crystal	symmetry	system	functional	remark	result
an extra Ag atom in amorphous SiOCN with 11% H	-	charge +1, mean over cells' lowest sites	r²SCAN	the glass is a bond-switching model	Ag Bader charge 0.69 e; M_tot 0.0 μ_B
added Ag atom in a-La2Si2O7	-	net charge 0, mean of the cells	r²SCAN	a learned potential made the glass	Bader charge of silver (Ag) at the saddle point of the diffusion hop 0.18 e; total spin magnetic moment at the top of the migration barrier 1 μ_B; d_min(Ag–X), X = any atom, migration saddle point 2.32 Å; E_strain of the glass (transition state of migration) 1.43 eV
niobium disilicide	No. 180	vacancy-assisted Ag migration, occupying the Nb lattice site, associated with a missing Nb atom	r²SCAN	-	Q_Bader(Ag), lowest-energy state -0.23 e; magnetic moment of the silver atom in the minimum-energy configuration 0 μ_B; defect relaxation volume in the ground state -1.7 Å3; shortest Ag-Si distance in the lowest-energy state 2.63 Å; shortest Ag-Nb distance in the lowest-energy state 3.21 Å
titanium disilicide	No. 63	vacancy-assisted Ag migration, replacing silicon, paired with a silicon vacancy, with a < c < b	r²SCAN	-	QTAIM (Bader) net atomic charge of Ag at the saddle point -0.52 e; transition-state silver magnetic moment 0 μ_B; saddle-point relaxation volume 0.8 Å3; minimum Ag-Si distance at the transition state 2.51 Å; minimum Ag-Ti distance at the transition state 2.75 Å
copper	No. 225	brittle cleavage along a (111) sheet of Ag solutes occupying Cu lattice sites, silver sheet concentration 2.01/nm², equivalent to 1 in every 9 primitive planar cells, neutral supercell, to be split at an interlayer distance of 2.06 Å, Ag in the still intact crystal	r²SCAN	-	net Bader charge of silver -0.18 e; nearest Ag–Cu separation 2.571 Å; length increase ΔL perpendicular to the sheet 0.06 Å
ZrB2	P6/mmm	Ag migration by the vacancy mechanism, on Zr's site, paired with a vacancy of Zr	r²SCAN	-	QTAIM (Bader) net atomic charge of Ag at the saddle point 0.01 e; transition-state silver magnetic moment 0 μ_B; saddle-point relaxation volume 3.3 Å3; minimum Ag-B distance at the transition state 2.33 Å; minimum Ag-Zr distance at the transition state 2.71 Å
Ti2AlN	P63/mmc	Ag on N's site	r²SCAN	-	net Bader charge of silver -1.40 e; Ag site moment, m(Ag) 0 μ_B; relaxation volume 23.9 Å3; nearest Ag–Ti separation 2.27 Å